Simulation summary

HSE06 predicts that one N atom replacing one O atom in a-InGaZnO4 at a reduced density of 5.53 g/cm³ (where the host O had bonds of 1.83, 1.98, 2.16 and 2.49 Å to Ga, Zn, In and Zn, respectively) (remark: a learned potential made the glass; not checked against measurements, and a related check on crystals missed; one site in one model) has a trap level E_t − E_v (+/−) of 1.46 eV.
RPBE//rev-vdW-DF2 predicts that MoO2Br2* on NH-precovered Mo(110), 7.1 NH nm⁻² (surface cell area 1.12 nm²) (remark: the same calculation in rev-vdW-DF2 missed its lab check on clean surfaces; the layer rearranges into a higher form than its reference, and a lower one may exist; it may split as it lands; the layer has a lower arrangement that the search missed; the search may have missed a lower arrangement of the layer) has a shift in adsorption energy vs. the clean surface (positive if weaker) of 0.73 eV.
scalar-relativistic PBE0 gives a single gas-phase pair of neutral Ar and Pd atoms (most stable electronic state found, E = 0 for the dissociated atoms) (remark: not checked against measurements) a potential energy of interaction with the atoms 1.2 Å apart of 47.13 eV, a potential energy of interaction with the atoms 1.3 Å apart of 30.69 eV, a potential energy of interaction with the atoms 1.4 Å apart of 19.83 eV, a potential energy of interaction with the atoms 1.5 Å apart of 12.63 eV, a potential energy of interaction with the atoms 1.6 Å apart of 7.893 eV and a potential energy of interaction with the atoms 1.8 Å apart of 2.863 eV.
a collision-limit estimate on ωB97M-V//PBE0-D3(BJ) predicts that the gas-phase reaction Co(CO)2(NO)(PMe3) → Co(CO)(NO)(PMe3) + CO (remark: not checked against measurements; the functionals disagree widely; spin-contaminated) has an upper-bound log10 k(p→∞) at 200 °C, with k in s⁻¹ of 5.3, an upper-bound log10 k(p→∞) at 300 °C, with k in s⁻¹ of 7.7 and an upper-bound log10 k(p→∞) at 400 °C, with k in s⁻¹ of 9.3.
HSE06 ΔSCF on r²SCAN+rVV10 geometries predicts that a C atom (bonded to 3 F and C; one of 2 alike) of intact adsorbed hexafluoroacetylacetone (enol) on hydroxylated monoclinic HfO2(-111) surface (2.3 terminal OH/nm², 2.3 bridging OH/nm²) (at a coverage of 0.76/nm²) (remark: not checked against measurements; at best metastable, as a reacted form is lower; a bond of the surface opens) has a ΔE_B(C 1s) relative to the free Hhfac molecule's C bonded to 3 F and C (non-H neighbours at 1.34, 1.34, 1.34 and 1.52 Å) of -1.58 eV.
B2GP-PLYP-D3(BJ)//ωB97X-D3(BJ) predicts that the gas-phase dissociative ionization e⁻ + CF3COOH → CF3CO2⁺ (as loosely held pieces) + H + 2 e⁻ (parent molecule: trifluoroacetic acid) (remark: this method's mean absolute error is over its lab check's limit) has a 0 K thermochemical limit for the reaction of 12.15 eV.
optB88-vdW//r²SCAN+rVV10 gives trimethoxy(propyl)silane adsorbed on AlN(0001) surface terminated by NH2 on three quarters of the top Al and by NH3 on the remaining quarter (1.00 nm² supercell) (remark: not checked against measurements; the polar slab has an unscreened field) an adsorption energy of the intact molecule, negative when bound of -0.99 eV.
r²SCAN+rVV10 predicts that Ce-substituted HfO2 with the tetragonal P42/nmc structure and an Ce cation fraction of 6.25% (in-plane lattice fixed to the polar phase's (111) plane at +3% biaxial strain, most stable orientation of this phase, one Hf30Ce2O64 special quasirandom structure) (remark: the tetragonal cell is distorted, and is tetragonal only on average) has an average Bader charge per Ce atom of 2.42 e, an average Bader charge per Hf atom of 2.73 e and an average Bader charge per O atom of -1.36 e.
rev-vdW-DF2 gives C2H4/W(110) a closest C(ads)–W(surf) contact of 2.18 angstrom, a closest H(ads)–W(surf) contact of 2.02 angstrom, a max. C-H bond length (adsorbate) of 1.17 angstrom and a d(C–C) in the adsorbate of 1.52 angstrom.
rev-vdW-DF2 gives an ordered monolayer of the carboxylic acid C7H6O2 (R-COOH → RCOO* + ½ H2, R = phenyl) on bare Co(0001) (4.76 molecules per nm², 2 per cell) (remark: this kind of calculation missed its lab check; such changes were mostly too negative) a work function shift ΔΦ on coating of -1.79 eV.
LAK on r²SCAN geometries gives an O atom (bonded to 4 Zn; 3.73 Å from the defect) at interstitial H (charge -1; as a hydroxyl; nearest metals Zn at 2.3 Å, Zn at 2.4 Å, Zn at 2.4 Å, Zn at 2.5 Å and In at 2.8 Å) in In-Zn-O in the amorphous phase (In:Zn at. ratio 1:5) (remark: such values missed their lab check; a learned potential made the glass; it may ionize in a larger cell; metals trap two of the electrons, and in HSE06 such forms are almost never as stable as charge +1) a ¹⁷O QCC (C_Q) of 2.56 MHz.
HSE06 ΔSCF predicts that an Al atom (bonded to 3 O at 1.73 to 1.75 Å and 1 N at 1.91 Å; bonded to the added N; 3.8 Å into the amorphous Al2O3 from the interface) at an O vacancy with added N (charge +2; spin moment 1 μB; 2.5 Å into the amorphous Al2O3 from the interface) in a stack of amorphous Al2O3 on amorphous InGaZnO4 (remark: atoms' shifts narrowly missed their lab check; one small model of the interface; the mean of any spin-split line; includes a wider rearrangement of the stack; atoms move off their sites; the frozen core made Al's shifts 12% off in test molecules) has an Al 2p CLS vs. mean BE inside defect-free a-Al2O3 of 0.12 eV.
CCSD(T)//PBE0-D3(BJ) gives the gas-phase reaction Te(nPr)2 → Te(nPr) + nPr a bond dissociation energy at 298 K (as an enthalpy) of 222.4 kJ/mol.
r²SCAN predicts that an O atom (bonded to 4 Ga; 3.16 Å from the defect) at an O vacancy holding one H (charge +1; as H on metal; the missing O was bonded to 3 Ga; nearest metals Ga at 1.7 Å, Ga at 1.9 Å, Ga at 2.1 Å, Ga at 3.3 Å and Ga at 3.4 Å) in amorphous Ga2O3 (remark: not checked against measurements; a learned potential made the glass; without the cell's charged background, about 0.2 eV higher per unit of positive charge; with the core hole its sign may differ) has an O 1s BE shift (initial state only) vs. mean O BE of the defect-free film of 0.62 eV and an initial-state O 1s core-level shift (CLS) from the same atom's binding energy in the pristine structure of 0.32 eV.
r²SCAN+rVV10 gives the polar o-phase of ZrO2 (Pca2_1) with Sn substituting 3.12% of the cations and 3.12% of the O sites left vacant without charge compensation (fully relaxed, single Zr31SnO62 SQS) an ECN of Sn of 5.0, a mean bond length at Sn sites of 2.470 angstrom, an ECN of Zr of 6.5, a mean bond length at Zr sites of 2.140 angstrom, an ECN of O of 3.3 and a mean bond length at O sites of 2.141 angstrom.
RPBE on r²SCAN+rVV10 geometries gives a shorted capacitor of polar (Pca21) Hf0.5Zr0.5O2 (001) between Ni(110) electrodes (8 cation planes thick, ordered alloy, fcc Ni strained to fit the film, abrupt single-domain model, polarization counted from cubic fluorite) (remark: the same calculation in r2SCAN+rVV10 missed its lab check; includes any change in the interface's bonding) an electron barrier change ΔΦ_n upon polarization switching (away from the electrode minus toward it) of -0.55 eV.
PBEsol predicts that the band of the bend of OH bonded to Si (mixed with the Si-O stretch of OH bonded to Si; motion of the slab's own bonds; the 2nd highest in wavenumber of 4 such; one mode per cell) at the reacting site before the step O-H* + SiMe2(NMe2)2 → O-SiMe(NMe2)2* + CH4 on amorphous SiO2 surface with 4.1 OH groups per nm² (cell area 1.5 nm²) (remark: not checked against measurements; one small patch, and a learned potential made the glass) has an IR intensity per cell from the dynamic dipole normal to the surface of 0.0 km/mol.
HSE06 gives t-phase Hf0.5Zr0.5O2 (P42/nmc) with 12.5% Ga (cation-site basis) and 3.12% compensating O vacancies (O-site basis) (fully relaxed, single Hf14Zr14Ga4O62 SQS) (remark: the same calculation in r2SCAN+rVV10 missed its lab check; the tetragonal cell is distorted, and is tetragonal only on average) an average low-frequency dielectric constant at constant strain of 26.5, a smallest eigenvalue of the static ε_r tensor at zero strain change of 22.0, a middle eigenvalue of the static dielectric tensor at fixed strain of 27.4 and a largest eigenvalue of the static dielectric tensor at fixed strain of 30.1.
harmonic transition-state theory on RPBE//rev-vdW-DF2 predicts that the reaction Ru(acac)(CO)* → Ru(CO)* + acac* on Ru/Si-terminated CsCl-type RuSi(110) (acac: acetylacetonate) has a log10 of the forward rate constant in s⁻¹ at 200 °C of 4.9, a log10 of the forward rate constant in s⁻¹ at 300 °C of 6.4, a log10 of the forward rate constant in s⁻¹ at 400 °C of 7.5 and a 300 °C reverse rate constant per site at unit coverages, log10(k/s⁻¹) of 13.1.
r²SCAN+rVV10 predicts that the reaction La-O + HF → La-F + H-O of one molecule with one La-O bond in La2O3 in non-crystalline form (one representative bond of length 2.46 Å between the attacked La (bound to 7 O) and the departing O (bound to 4 La, at 104°, 106° and 135° to the bond)) (remark: this method missed its lab check on reaction energies; a learned potential made the glass; other bonds change too; the search is unsure in glasses with a metal; the molecule falls apart with no barrier) has a ΔG_r (T = 25 °C, p_i = 1 bar for every gas) of -1.15 eV, a ΔG_r (T = 400 °C, p_i = 1 bar for every gas) of -0.58 eV and a ΔG_r (T = 900 °C, p_i = 1 bar for every gas) of 0.15 eV.
r²SCAN + Landauer transport gives the Σ21 (4-21)[11-2] symmetric tilt grain boundary in L12 Al3Sc (remark: this method missed its lab check on pure metals' clean boundaries) a resistance-area product of 1.59 fΩ m², an average electron reflection coefficient of 47.5 % and a Landauer conductance per unit area of 0.2995 ×10¹⁵ S/m².
HISS + one-dimensional multiphonon theory with HSE06 coupling predicts that the point defect Pd_Ga in wurtzite gallium nitride in P63mc (total magnetic moment 3 μB for q = 0 and 2 μB for q = -1) (remark: from an extrapolated curve; depends on where the coupling is taken; such values missed their lab check badly, and real capture can be far faster) has an electron capture cross section by direct multiphonon emission at 300 K for the defect in charge state 0 of 6.5e-24 cm².
PBEsol + Boltzmann transport with electron-phonon scattering gives L12 PtCu3 (remark: the same calculation in r2SCAN missed its lab check) an electron-phonon resistivity ρ_e-ph at T = 295 K of 3.33 μΩ cm and a carrier mean free path of the electrons at 295 K, as the ρλ product over the electron-phonon resistivity of 25.9 nm.
one-shot HSE06 on r²SCAN+rVV10 orbitals and geometries predicts that a substrate-free film with 2 layers of cations cut parallel to (-201) from a theta-phase Al2O3 crystal (C2/m) (indices defined for lattice constants 11.8, 2.9, 5.6 Å, nothing adsorbed) (remark: not checked against measurements) has an energy of the crystal that it was cut from relative to the bulk α (corundum, R-3c) phase of 45.1 meV per cation.